Simulation summary

RPBE ΔSCF on r²SCAN+rVV10 geometries run on Si-terminated bare CoSi2(111) surface (outermost trilayer Si-Co-Si), surface Si atom (bonded to 4 Co and 2 Si, and to Ru of the adsorbate; 1.5 Å below the adsorbate-free surface's top heavy atom) beside reacted RuO4 (split into O3Ru (on Co and Si) and O (on Co and Si)), coverage 0.91 per nm² (remark: its lab check passed, but had no case like this; other products may be lower) finished: core-level Si 2p3/2 binding energy (from the Fermi level, calibrated to one measured line) = 99.68 eV, core-level Si 2p3/2 binding-energy shift (relative to the substrate's own line) = 0.18 eV
PBEsol ΔSCF on r²SCAN+rVV10 geometries run on clean β-Si3N4(0001) slab, surface Si atom (bonded to 3 N, and to N of the adsorbate; 0.2 Å below the adsorbate-free surface's top heavy atom; one of 3 alike) beside intact adsorbed Zr(NEtMe)4, coverage 0.67 per nm² (remark: its lab check passed, but had no case like this; the surface is metastable, as it has a lower form; partly dissociated, with a bond stretched by over 18%) finished: core-level Si 2p3/2 binding energy (from the vacuum level of the adsorbate-free surface, calibrated to one measured line) = 106.97 eV, core-level Si 2p3/2 binding-energy shift (relative to the substrate's own line) = 0.24 eV